Calculated properties

With r2SCAN meta-GGA, we obtain for the (001) surface of Be2Sn2As3P (space group C2) (ending in half a plane of P over Be, from the bulk band edges) an E_vac − E_CBM of 3.90 eV. With r2SCAN meta-GGA, we obtain for the (100) surface of ZrFe5P3 (space group Pnma) (ending in ZrFe over Fe) a work function of 3.27 eV. Calculations on the (101) surface of harmunite (CaFe₂O₄) (terminated by O (out of FeO), with O, Fe (out of FeO) and Ca beneath, from the bulk band edges) with r2SCAN+U yield an ionization potential (IP) of 6.57 eV. With r2SCAN+U, we obtain for a chemically disordered alloy of Bi₂Fe₀.₅Al₃.₅O₉ (space group Pbam) a cell volume per atom of 12.2 Å^3/atom. Calculations on the (100) surface of HoZn₃ (space group Pnma) (terminated by a half-occupied layer of Zn, with Zn and Zn beneath and, on the other side, terminated by a half-occupied layer of Zn, with HoZn beneath) with r2SCAN meta-GGA yield an averaged surface energy E_surf of 1.40 J/m2 and a half the trace of the mean surface stress tensor (tensile positive) of 0.5 N/m. Calculations on Br on Se's site in LaSeF (space group P63/mmc) (in the growth that favours it most) with r2SCAN with HSE06 band edges yield a defect formation energy at mid-gap of -1.02 eV. With r2SCAN meta-GGA, we obtain for the (001) surface of La₄ZnIn₃ (space group P4/mmm) (La-terminated, with Zn beneath and, on the other side, In-terminated, with La, In, La and In beneath) an averaged surface energy E_surf of 1.09 J/m2 and a half the trace of the mean surface stress tensor (tensile positive) of 0.4 N/m. Calculations on Cu2As (space group P4/nmm) with r2SCAN meta-GGA yield a calculated electronic band gap of 0.00 eV.